First-principles data

With LDA, we obtain for ordered Mg<sub>0.5</sub>Cd<sub>0.5</sub>Te in P4/mmm a frequency of the lowest Γ-point optical mode (negative values denote imaginary frequencies) of 30.79 cm⁻¹.